DFT results

With r2SCAN+rVV10, we obtain for Zn3GaAsS3 in Pmm2 a shear modulus of 38 GPa and a Young's modulus of 98 GPa.

With r2SCAN+rVV10, we obtain for Be5Te4S in I-4 a shear modulus of 47 GPa and a Young's modulus of 115 GPa.

With r2SCAN, we obtain for Mo3N4 in P63/m a shear modulus of 115 GPa and a Young's modulus of 294 GPa.

With r2SCAN, we obtain for Mg2Rh3B2 in Cmmm a shear modulus of 49 GPa and a Young's modulus of 131 GPa.